Calculated properties

Q: What does r2SCAN give for the La2HfSe5(100) surface in Pnma (terminated by HfSe over 2 Se)?
A: The outer atoms move out from slab middle (Hf) is -0.92 Å and the outer atoms move out from slab middle (Se) is 0.04 Å.

Q: What does HSE06 give for the (010) surface of SmCoO3 in Pnma (ending in half a plane of Co over O, from the bulk band edges) (remark: 4f levels left out)?
A: The ionization potential is 6.98 eV.

Q: What does HSE06 give for a chlorine–vacancy defect pair (Cl(O)–V(Al)) in corundum (Al2O3) (remark: Cl_O–v_Al(+3) can rearrange into a lower defect; Cl_O–v_Al can rearrange into a lower defect; shallow levels aren't counted)?
A: The highest stable charge is 3 e.

Task: estimate the r2SCAN with HSE06 band edges result for the hydrogen interstitial in Nb2Pd3Se8 in Pbam (in the growth regime where the defect forms most readily).
Answer: formation energy with Fermi level in mid gap 1.13 eV

Task: estimate the r2SCAN result for the Ti6Pb2O(10-10) surface in P-3m1 (terminated by TiPb over 2 Ti).
Answer: moment within spheres of topmost atoms (Ti) 0.76 μB

Q: What does r2SCAN with HSE06 band edges give for a sulfur vacancy in Ag2HgSiS4 in Pmn21 (2a site, fractional coordinates 0, 0.39, 0.87, growth limit where the defect forms most readily) (remark: further charges may be stable)?
A: The formation energy with Fermi level in mid gap is 1.37 eV.

Q: What does r2SCAN give for the (010) surface of Sr2PdAuIn4 in Amm2 (ending in Sr2PdAuIn4 over Sr2PdAuIn4)?
A: The tensile surface stress averaged over directions is 1.1 N/m.

Task: estimate the r2SCAN+rVV10 result for MnSbSe4 in P2/m.
Answer: site moments (Mn) 3.31 μB